First-principles data

crystal & space group & case & theory & remark & result \\
\hline
tetragonal NbP (niobium phosphide) & I4₁md & NbAs structure, under uniaxial tensile stress along [001] & r2SCAN & - & Young's modulus (at small strain) 219 GPa \\
AlH(CH₃)(ads) → Al(CH₃)(ads) + H(ads) on Al/Cu-terminated η2-CuAl(001) in the b < c < a axis setting & - & - & optB88-vdW//rev-vdW-DF2 & the same calculation in rev-vdW-DF2 missed its lab check & activation barrier from the adsorbed reactant 0.86 eV \\
amorphous In-Ga-Zn-O (In:Ga:Zn = 2:3:1) & - & O atom (bonded to 1 In and 2 Ga; 3.72 Å from the defect) at interstitial H (charge -1; as a hydroxyl; nearest metals Ga at 2.3 Å, In at 2.7 Å, In at 2.8 Å, In at 3.1 Å and Ga at 3.2 Å) & r2SCAN & such values missed their lab check; a learned potential made the glass; it may ionize in a larger cell; metals trap two of the electrons, and in HSE06 such forms are almost never as stable as charge +1 & quadrupole coupling C_Q of ¹⁷O 3.90 MHz; field-gradient asymmetry η 0.63 \\
reaction IrCp(CO)2(g) + 5/2 NH3(g) → Ir(s) + 5/2 C2H4(g) + 2 CO(g) + 5/4 H2(g) + 5/4 N2(g) & - & - & optB88-vdW//rev-vdW-DF2 & this method missed its lab check, putting depositions too far uphill & electronic reaction energy 2.86 eV; reaction free energy with each gas at 1 bar (200 °C) -0.10 eV; reaction free energy with each gas at 1 bar (300 °C) -0.60 eV; reaction free energy with each gas at 1 bar (400 °C) -1.11 eV \\
product complex (PC) for the ligand exchange MoO₂I₂(g) + TiCl₄(g) → MoO₂ClI(g) + TiCl₃I(g) & - & S = 0 & r2SCAN-D4//ωB97X-D3(BJ) & not checked against measurements & enthalpy at 298 K relative to the separated reactants 10.0 kJ/mol \\
a-Ta₄₅Al₃₀N₂₅ & - & liquid-quenched & r2SCAN on PBEsol geometries & a learned potential made the glass & density of states at the Fermi level 0.39 states/(eV atom) \\
gaseous SiMe(OH)2 & - & name: dihydroxo(methyl)silicon & G0W0@ωB97X-D3(BJ)//ωB97X-D3(BJ) & not checked against measurements & binding energy of occupied level 13 (counted from the highest, with levels of like energy grouped) 15.0 eV; binding energy of occupied level 14 (counted from the highest, with levels of like energy grouped) 17.7 eV; binding energy of occupied level 15 (counted from the highest, with levels of like energy grouped) 18.9 eV; binding energy of occupied level 16 (counted from the highest, with levels of like energy grouped) 22.8 eV; binding energy of occupied level 17 (counted from the highest, with levels of like energy grouped) 31.3 eV; binding energy of occupied level 18 (counted from the highest, with levels of like energy grouped) 31.8 eV \\
the gas-phase abstraction CuCl + GeH3 → Cu + GeH3Cl & - & - & transition-state theory with Eckart tunneling on ωB97M-V//ωB97X-D3(BJ) & not checked against measurements; overstated, as the saddle lies below the reactants & log10 of the reaction probability per collision (100 °C, high-pressure limit) -0.3; log10 of the reaction probability per collision (200 °C, high-pressure limit) -0.8; log10 of the reaction probability per collision (300 °C, high-pressure limit) -1.2; log10 of the reaction probability per collision (400 °C, high-pressure limit) -1.5 \\
amorphous In-Ga-Zn-O (In:Ga:Zn = 5:1:6) & - & In atom (bonded to 5 O; 3.03 Å from the defect) at interstitial H (charge +1; as a hydroxyl; nearest metals In at 2.6 Å, In at 2.6 Å, Zn at 2.7 Å, Zn at 2.7 Å and In at 3.0 Å) & r2SCAN & not checked against measurements; a learned potential made the glass; without the cell's charged background, about 0.2 eV higher per unit of positive charge; with the core hole its sign may differ & initial-state In 1s binding-energy shift (relative to its element's mean in the defect-free film) 0.47 eV; initial-state In 1s binding-energy shift (relative to the same atom without the defect) -0.15 eV \\
atomic Cl adsorbate on the Ni₂Al₃(101̄1) surface with Al termination & - & - & detailed balance with unit sticking on rev-vdW-DF2 & this method missed its lab check on binding energies & log10 of the desorption rate constant in s⁻¹ (200 °C) -31.8; log10 of the desorption rate constant in s⁻¹ (300 °C) -23.8; log10 of the desorption rate constant in s⁻¹ (400 °C) -18.2 \\
β-ZrF₄(100) with one extra ZrF₄ unit & - & reaction Zr* + THF(g) → Zr(THF)* at the added Zr atom (originally bonded to 6 F), A = 1.54 nm² per surface cell & r2SCAN+rVV10 & not checked against measurements & reaction energy of the ligand's uptake -1.55 eV \\
HfF4(100) & - & reaction Hf(NH2)* + 3 F* → Hf vacancy + HfF3(NH2)(g) at a top Hf atom (originally bonded to 6 F), 1.52 nm² cell & ωB97M-V//r2SCAN+rVV10 & not checked against measurements & desorption energy of the etch product 4.12 eV \\